{"formula": "Ce2Pt2CdPb", "sg": "Cm, No. 8", "case": "biaxial ε∥ = +4.5%, (001) plane", "xc": "PBE", "longest distance from Ce to its first shell of neighbours [Å]": 3.066, "strain normal to the (001) plane [%]": -2.996}
{"formula": "cerium monosilicide", "sg": "Pnma, No. 62", "case": "under uniaxial strain of -1% in the [010] direction", "xc": "PBE", "longest distance from Ce to its first shell of neighbours [Å]": 3.219, "mean transverse strain [%]": 0.266}